First-principles data

With r2SCAN+rVV10, we obtain for NiCoMnMo4B7N7SeS7Cl6 (P-3) an E_form of -1.19 eV atom⁻¹.
With r²SCAN, we obtain for ordered Sr0.5Ca0.5S (P4/nmm) an E_form of -2.44 eV atom⁻¹.
Calculations on Co2Ni (P-3m1) with r2SCAN+rVV10 yield an E_form of 0.01 eV atom⁻¹.
With r2SCANh, we obtain for MgB12H9 (C2) an E_form of -0.25 eV atom⁻¹.
Calculations on Fe5GeSi4 (P-3m1) with r²SCAN yield an E_form of -0.15 eV atom⁻¹.
Calculations on MgCoPdO3 (C2/m) with r2SCAN+U yield an E_form of -1.44 eV atom⁻¹.
With r²SCAN, we obtain for Ge2MoS7 (P2) an E_form of -0.50 eV atom⁻¹.
Calculations on Mo2PdCu (I4/mmm) with r²SCAN yield an E_form of 0.14 eV atom⁻¹.
With r2SCAN+U+rVV10, we obtain for FeRhO2(SO4) (P-1) an E_form of -1.41 eV atom⁻¹.
Experimentally, V2O5 (Pmmn) has a formation enthalpy of -373 kcal/mol (298 K). With r²SCAN, we obtain for V2O5 (P4/n) an E_form of -2.46 eV atom⁻¹.
With r²SCAN, we obtain for Cd8Ru3Nb5O28 (C2) an E_form of -1.92 eV atom⁻¹.
Calculations on ScTi3Sb4 (P-3m1) with r2SCAN+rVV10 yield an E_form of -0.71 eV atom⁻¹.